Calculated properties

LDA (VWN) run on As₂Se₃ in P3̄m1, trigonal finished: hole mass (harmonic mean over directions) = 0.416 m_e
r2SCAN run on Ca4MnHgO6 in C2/m (remark: doubtful) finished: hole mass (harmonic mean over directions) = 2.743 m_e
r2SCAN run on ClScSe in Pmmn, orthorhombic, 2D slab, 2 layers finished: hole mass (harmonic mean over directions) = 0.368 m_e
LDA run on Bi₂Po₂S in R3̄m, rhombohedral, 2D slab, 2 layers finished: hole mass (harmonic mean over directions) = 0.168 m_e
rVV10 run on SSeW in Pm, monoclinic finished: hole mass (harmonic mean over directions) = 0.794 m_e
HSE06 run on H₂LiNaSe₂ in Pnn2, orthorhombic finished: hole mass (harmonic mean over directions) = 1.009 m_e, highest zone-centre vibration of the computed cell = 2417 cm⁻¹
rVV10 run on MgPSe₃ in R3̄, rhombohedral, 2D slab, 1 layer finished: hole mass (harmonic mean over directions) = 0.554 m_e
MN15-L run on La₂NaS₂Se₂Tl in P2/m, monoclinic finished: hole mass (harmonic mean over directions) = 0.338 m_e
rev-vdW-DF2 run on Mo₂S₂SeTe in Cm, monoclinic, 2D slab, 2 layers finished: hole mass (harmonic mean over directions) = 2.406 m_e
r2SCAN run on Pb₄SSe₂Te in C2/m, monoclinic (remark: doubtful) finished: hole mass (harmonic mean over directions) = 0.149 m_e
rVV10 run on Hf₂S₆Sn in P3̄1m, trigonal, 2D slab, 1 layer finished: hole mass (harmonic mean over directions) = 0.298 m_e
PBEsol run on Cu3InTiSe4 in P-43m finished: hole mass (harmonic mean over directions) = 3.223 m_e, highest zone-centre vibration of the computed cell = 347.7 cm⁻¹